DFT results

1. Hf3SnO8 (P2), (021)-oriented surface: r2SCAN+rVV10 surface energy 1.85 J/m2
2. ZrAuIn (F-43m), (100)-oriented surface: r2SCAN+rVV10 surface energy 1.97 J/m2
3. SbSeI (Pnma), (201) surface: r2SCAN+rVV10 surface energy 0.22 J/m2
4. Ti2AlGe3 (Amm2), (001)-oriented surface: r2SCAN+rVV10 surface energy 1.39 J/m2
5. WRu3 (P63/mmc), (10-13) surface: r2SCAN+rVV10 surface energy 3.36 J/m2
6. ErNiSn4 (Cmmm), (100)-oriented surface, non-spin-polarized: r²SCAN surface energy 0.73 J/m2
7. Hf4WN4 (I4/m), (100)-oriented surface: r²SCAN surface energy 2.25 J/m2
8. cubic pyrochlore Sc2Ge2O7, (110)-oriented surface: r2SCAN+rVV10 surface energy 1.80 J/m2
9. Sc2Cu5Ga3 (Cmc2_1), (110)-oriented surface: r²SCAN surface energy 1.53 J/m2
10. rhombohedral As2Te3, (0001)-oriented surface: r2SCAN+rVV10 surface energy 0.18 J/m2
11. LiInSnO4 (Imma), (110)-oriented surface: r²SCAN surface energy 1.02 J/m2
12. LaMg4O(BO3)3 (Cm), (11-1)-oriented surface: r²SCAN (remark: may be polar) surface energy 1.03 J/m2